Q: What does r2SCAN+D3(BJ)-ATM give for ZrMoSi2C4 (P3m1) (P3m1 order with 20% unlike pairs) (remark: doubtful: the average over energy may be far from the value at the Fermi level itself, and can even change the other way)?
A: The average DOS within approximately ±0.4 eV of the Fermi level is 0.320 states/eV per atom.

Task: estimate the optB88-vdW result for chromium titanium aluminum carbide (TiCr$_{2}$AlC$_{2}$) (P6$_{3}$/mmc).
Answer: average DOS within approximately ±0.4 eV of the Fermi level 0.693 states/eV per atom, spin polarization ratio near the Fermi energy 13.78 % and highest spin magnetic moment among all atomic sites 0.688 μ_B